Calculated properties

At the r²SCAN level, NaHI₂ in I4/mcm shows a mass density of 3.861 g cm⁻³, a mean nearest-neighbour distance of 2.302 Å, a unit-cell parameter a of 7.761 Å, a c of 7.933 Å and an average distance from the Na site to its 8 nearest neighbors of 3.488 Å.